a-InGaZnO₄ cooled at a rate of 270 × 10¹² K/s, O atom (bonded to 2 In and 1 Zn; 2.71 Å from the defect) at interstitial H (charge -1; as a hydroxyl; nearest metals Zn at 2.5 Å, In at 2.7 Å, Ga at 2.9 Å, In at 3.0 Å and In at 3.0 Å); LAK on r2SCAN geometries (remark: such values missed their lab check; a learned potential made the glass; it may ionize in a larger cell; metals trap two of the electrons, and in HSE06 such forms are almost never as stable as charge +1); quadrupole coupling C_Q of ¹⁷O: 4.84 MHz
amorphous In-Ga mixed oxide with a molar In-to-Ga ratio of 1:1, O atom (bonded to 3 In and 1 Ga; 2.71 Å from the defect) at interstitial H (charge -1; as a hydroxyl; nearest metals In at 2.4 Å, In at 2.5 Å, Ga at 2.8 Å, In at 2.9 Å and In at 3.0 Å); r2SCAN (remark: such values missed their lab check; a learned potential made the glass; it may ionize in a larger cell; metals trap two of the electrons, and in HSE06 such forms are almost never as stable as charge +1; includes a lasting rearrangement of the glass; the sign means little, as η is near 1); quadrupole coupling C_Q of ¹⁷O: 3.00 MHz; field-gradient asymmetry η: 0.96
amorphous indium gallium zinc oxide with an atomic ratio of In:Ga:Zn = 1:1:2, O atom (bonded to 1 In, 1 Ga and 2 Zn; 3.83 Å from the defect) at interstitial H (charge +1; as a hydroxyl; nearest metals Zn at 2.3 Å, Ga at 2.4 Å, Ga at 2.7 Å, Zn at 2.9 Å and Zn at 3.1 Å); HSE06 on r2SCAN geometries (remark: such values missed their lab check; a learned potential made the glass; includes a lasting rearrangement of the glass); quadrupole coupling C_Q of ¹⁷O: -2.54 MHz
amorphous indium gallium zinc oxide with an atomic ratio of In:Ga:Zn = 2:1:2, O atom (bonded to 1 Ga and 3 Zn at 1.84 to 2.04 Å), defect-free, quenched sample 3; r2SCAN (remark: such values missed their lab check; a learned potential made the glass; the sign means little, as η is near 1); quadrupole coupling C_Q of ¹⁷O: 2.16 MHz; field-gradient asymmetry η: 0.98
amorphous In-Ga mixed oxide with a molar In-to-Ga ratio of 1:2, O atom (bonded to 2 In and 1 Ga; 1.96 Å from the defect) at an O vacancy (charge +2; the missing O was bonded to 1 In and 2 Ga; nearest metals Ga at 1.8 Å, Ga at 2.2 Å, In at 2.7 Å, Ga at 3.5 Å and Ga at 3.5 Å); HSE06 on r2SCAN geometries (remark: such values missed their lab check; a learned potential made the glass; includes a lasting rearrangement of the glass); quadrupole coupling C_Q of ¹⁷O: 5.68 MHz
amorphous indium gallium zinc oxide with an atomic ratio of In:Ga:Zn = 3:1:2, O atom (bonded to 2 In and 2 Zn; 3.99 Å from the defect) at interstitial H (charge +1; as a hydroxyl; nearest metals In at 2.6 Å, In at 2.7 Å, In at 2.7 Å, Zn at 2.9 Å and Ga at 3.0 Å); LAK on r2SCAN geometries (remark: such values missed their lab check; a learned potential made the glass; the structure isn't a minimum in HSE06); quadrupole coupling C_Q of ¹⁷O: -2.10 MHz
amorphous indium gallium zinc oxide with an atomic ratio of In:Ga:Zn = 1:3:2, O atom (bonded to 2 Ga and 1 Zn; 2.56 Å from the defect) at an O vacancy holding two H (charge +2; as one H on metal and a hydroxyl; the missing O was bonded to 2 In, 1 Ga and 1 Zn; nearest metals Ga at 1.7 Å, In at 2.2 Å, Zn at 2.6 Å, In at 2.7 Å and Ga at 3.7 Å); LAK on r2SCAN geometries (remark: such values missed their lab check; a learned potential made the glass); quadrupole coupling C_Q of ¹⁷O: 4.15 MHz
In₂O₃ in the amorphous state, O atom (bonded to 4 In at 2.09 to 2.32 Å) (the lower in coupling of 2 such), defect-free, quenched sample 2; HSE06 on r2SCAN geometries (remark: such values missed their lab check; a learned potential made the glass); quadrupole coupling C_Q of ¹⁷O: -2.17 MHz